Computed values

Sr2ZnHgO4 in P2/m; DFT-r2SCAN; formation energy referenced to the R-3m phases of SrZnO2 and SrHgO2 9.280 meV per atom